First-principles data

Calculations on As on the Ga site (AsGa) in zinc-blende GaAs (F-43m) (charge +1, spin 1/2, about Td symmetry, nucleus: As with 4 Ga at 2.45 to 2.46 Å, 3.94 Å from the atom with the most spin, mean of 12 alike) with r2SCAN on HSE06 geometries (remark: the isotropic part lacks core polarization; in a test radical the isotropic part was over 25% off the all-electron value) yield a ⁷⁵As isotropic hyperfine coupling constant a_iso of 21.7 MHz and a b(⁷⁵As) (anisotropic hf term, A∥ = a + 2b) of 3.21 MHz.